DFT results

* 2H-LiNbS2 (0001): DFT-r2SCAN ionization potential 2.07 eV
* O6 Sc3 Y1 (space group Ia-3, No. 206), temperature: 300, mass of: Y, mass: 45.0: Boltzmann equation in r2SCAN, with Y's mass set to 45 mean lattice thermal conductivity at 300 K by the Boltzmann equation in r2SCAN, with one element's mass changed 9.80 W/(m K), lattice thermal conductivity in its best direction at 300 K by the Boltzmann equation in r2SCAN, with one element's mass changed 9.80 W/(m K), lattice thermal conductivity in its worst direction at 300 K by the Boltzmann equation in r2SCAN, with one element's mass changed 9.80 W/(m K), ratio of the best direction's lattice thermal conductivity to the worst's at 300 K by the Boltzmann equation in r2SCAN, with one element's mass changed 1.00, mean lattice thermal conductivity with one isotope of each element at 300 K by the Boltzmann equation in r2SCAN, with one element's mass changed 9.83 W/(m K), mean width of the phonons, as a share of their frequency, at 300 K by the Boltzmann equation in r2SCAN, with one element's mass changed 1.50 %